DFT results

CoAl in P2₁3 by EAM (force field) -> volume 11 Å³ per atom
MgHgSe2 in P3m1, -0.75% uniaxial strain along [1-100] by vdW-DF-cx -> energy relative to the unstrained cell 0.187 meV/atom, uniaxial stress, positive in tension -0.275 GPa
HfCo₂PtSi₄ in Pm by SevenNet-0 (machine-learned potential) -> formation energy -0.6 eV per atom
Y₅Co₂Al₂ in Pbam by DFT-PBE -> largest spin moment on one atom 0.380 μB
Hf₂Nb₃CN₄ in Immm by PW91 (remark: doubtful: it includes the strain energy of another functional's geometry) -> formation energy -1.2 eV per atom
Si₃N₄ in P6₃/m, at 20 GPa, initial structure P63 by PET-MAD-S 1.6 (machine-learned potential) -> enthalpy relative to the I-43d structure 3.69 meV/atom
rhombohedral KNbO3 in R3m, +2% uniaxial strain along [11-20] by DFT-PBEsol -> energy relative to the unstrained cell 1.942 meV/atom, uniaxial stress, positive in tension 2.976 GPa
Zr₄Co₇Ge₆ in Im3̄m, [001] axis strained uniaxially by +0.5% by MACE-MPA-0 (machine-learned potential) -> energy relative to the unstrained cell 0.234 meV/atom, uniaxial stress, positive in tension 1.040 GPa